DFT (r2SCAN) run on Au₂K₃ (Immm) finished: interband ε2 at 3 eV = 5.8, interband ε2 at 5 eV = 3.4
DFT (r2SCAN) run on Hf₄Ti₃ (P6₃/m) finished: interband ε2 at 0.5 eV = 47, interband ε2 at 0.75 eV = 46, interband ε2 at 1 eV = 43, interband ε2 at 1.25 eV = 37, interband ε2 at 1.5 eV = 32, interband ε2 at 2 eV = 28
DFT (r2SCAN) run on AuGa₇Y₂ (P4mm) finished: interband ε2 at 0.5 eV = 127, interband ε2 at 0.75 eV = 68, interband ε2 at 1 eV = 54, interband ε2 at 1.25 eV = 49, interband ε2 at 1.5 eV = 39, interband ε2 at 2 eV = 30
DFT (r2SCAN) run on Ge₂SiSr₂ (C2/m) finished: interband ε2 at 0.5 eV = 25, interband ε2 at 0.75 eV = 28, interband ε2 at 1 eV = 23, interband ε2 at 1.25 eV = 18, interband ε2 at 1.5 eV = 11, interband ε2 at 2 eV = 12
DFT (r2SCAN) run on W2Ir3Ga (P4/mmm) finished: interband ε2 at 0.5 eV = 40, interband ε2 at 0.75 eV = 36, interband ε2 at 1 eV = 26, interband ε2 at 1.25 eV = 27, interband ε2 at 1.5 eV = 30, interband ε2 at 2 eV = 30
r²SCAN+rVV10 run on Bi₄In₅Mg₂ (P2/m) finished: interband ε2 at 0.5 eV = 104, interband ε2 at 0.75 eV = 84, interband ε2 at 1 eV = 76, interband ε2 at 1.25 eV = 67, interband ε2 at 1.5 eV = 53, interband ε2 at 2 eV = 34
DFT (r2SCAN) run on MgPd2In (Cmcm) finished: interband ε2 at 3 eV = 6.3, interband ε2 at 5 eV = 5.5
DFT (r2SCAN) run on In₄RhYb (Pmma) finished: interband ε2 at 3 eV = 15, interband ε2 at 5 eV = 6.7
DFT (r2SCAN) run on Zr6PtSn (Pm-3) finished: interband ε2 at 3 eV = 9.1, interband ε2 at 5 eV = 8.3
DFT (r2SCAN) run on Pd₅Pt₅Ta₂ (C2/m) finished: interband ε2 at 0.5 eV = 74, interband ε2 at 0.75 eV = 58, interband ε2 at 1 eV = 52, interband ε2 at 1.25 eV = 41, interband ε2 at 1.5 eV = 39, interband ε2 at 2 eV = 33
DFT (r2SCAN) run on BaGa₂Pt (Cmcm) finished: interband ε2 at 3 eV = 8.9, interband ε2 at 5 eV = 5.3
DFT (r2SCAN) run on Ca₃Si₅ (Fdd2) finished: interband ε2 at 3 eV = 13, interband ε2 at 5 eV = 8.2
DFT (r2SCAN) run on Al₂₀LuV₂ (Fd-3m) finished: interband ε2 at 3 eV = 22, interband ε2 at 5 eV = 7.4
DFT (r2SCAN) run on Ba₃Pd₂Zn₉ (Immm) finished: interband ε2 at 0.5 eV = 82, interband ε2 at 0.75 eV = 51, interband ε2 at 1 eV = 34, interband ε2 at 1.25 eV = 27, interband ε2 at 1.5 eV = 22, interband ε2 at 2 eV = 15
DFT (r2SCAN) run on Ca2RuPtN (P4/mmm) finished: interband ε2 at 3 eV = 5.7, interband ε2 at 5 eV = 4.4
DFT (r2SCAN) run on CoRhScTi (P4mm) finished: interband ε2 at 0.5 eV = 53, interband ε2 at 0.75 eV = 37, interband ε2 at 1 eV = 29, interband ε2 at 1.25 eV = 27, interband ε2 at 1.5 eV = 19, interband ε2 at 2 eV = 17
DFT (r2SCAN) run on Ca₂GaGe₃Ni₄ (P-4m2) finished: interband ε2 at 0.5 eV = 86, interband ε2 at 0.75 eV = 45, interband ε2 at 1 eV = 29, interband ε2 at 1.25 eV = 21, interband ε2 at 1.5 eV = 15, interband ε2 at 2 eV = 13
DFT (r2SCAN) run on CrNb₆Ru (I4/mmm) finished: interband ε2 at 3 eV = 21, interband ε2 at 5 eV = 18
DFT (r2SCAN) run on BaCaSi4 (Pbam) finished: interband ε2 at 0.5 eV = 75, interband ε2 at 0.75 eV = 62, interband ε2 at 1 eV = 44, interband ε2 at 1.25 eV = 24, interband ε2 at 1.5 eV = 14, interband ε2 at 2 eV = 11
DFT (r2SCAN) run on Os₂Si₂U (I4/mmm) finished: interband ε2 at 0.5 eV = 44, interband ε2 at 0.75 eV = 30, interband ε2 at 1 eV = 36, interband ε2 at 1.25 eV = 25, interband ε2 at 1.5 eV = 17, interband ε2 at 2 eV = 17
DFT (r2SCAN) run on Ba3Ag4In4 (Immm) finished: interband ε2 at 0.5 eV = 82, interband ε2 at 0.75 eV = 47, interband ε2 at 1 eV = 32, interband ε2 at 1.25 eV = 25, interband ε2 at 1.5 eV = 17, interband ε2 at 2 eV = 7.6
DFT (r2SCAN) run on Au₂Ni₂Zn₃ (C2/m) finished: interband ε2 at 0.5 eV = 62, interband ε2 at 0.75 eV = 34, interband ε2 at 1 eV = 32, interband ε2 at 1.25 eV = 21, interband ε2 at 1.5 eV = 18, interband ε2 at 2 eV = 15
DFT (r2SCAN) run on IrPd₃Y₄ (Pmm2) finished: interband ε2 at 3 eV = 12, interband ε2 at 5 eV = 6.7
DFT (r2SCAN) run on Y3Zn2Si3 (Cmcm) finished: interband ε2 at 0.5 eV = 51, interband ε2 at 0.75 eV = 40, interband ε2 at 1 eV = 22, interband ε2 at 1.25 eV = 15, interband ε2 at 1.5 eV = 15, interband ε2 at 2 eV = 15
DFT (r2SCAN) run on Al₄Co₃Ni (P4/mmm) finished: interband ε2 at 3 eV = 9.3, interband ε2 at 5 eV = 10
DFT (r2SCAN) run on Ir4Sn3Ge (Pm) finished: interband ε2 at 3 eV = 9.2, interband ε2 at 5 eV = 11
DFT (r2SCAN) run on LaPt5Si3 (Cmcm) finished: interband ε2 at 3 eV = 12, interband ε2 at 5 eV = 8.3
DFT (r2SCAN) run on AuPd₂Zn₃ (P4/mmm) finished: interband ε2 at 3 eV = 6.0, interband ε2 at 5 eV = 5.7
DFT (r2SCAN) run on FeGeMnV (F-43m) finished: interband ε2 at 0.5 eV = 0.14, interband ε2 at 0.75 eV = 1.1, interband ε2 at 1 eV = 6.7, interband ε2 at 1.25 eV = 16, interband ε2 at 1.5 eV = 30, interband ε2 at 2 eV = 64
DFT (r2SCAN) run on Ag₅Au₄Cu₂ (P2/m) finished: interband ε2 at 0.5 eV = 60, interband ε2 at 0.75 eV = 36, interband ε2 at 1 eV = 25, interband ε2 at 1.25 eV = 18, interband ε2 at 1.5 eV = 12, interband ε2 at 2 eV = 7.1
DFT (r2SCAN) run on Al₃Co₂Si (Fd-3m) finished: interband ε2 at 0.5 eV = 39, interband ε2 at 0.75 eV = 65, interband ε2 at 1 eV = 42, interband ε2 at 1.25 eV = 37, interband ε2 at 1.5 eV = 27, interband ε2 at 2 eV = 20
DFT (r2SCAN) run on CdPd₂Pt (Cmmm) finished: interband ε2 at 0.5 eV = 77, interband ε2 at 0.75 eV = 49, interband ε2 at 1 eV = 32, interband ε2 at 1.25 eV = 25, interband ε2 at 1.5 eV = 23, interband ε2 at 2 eV = 16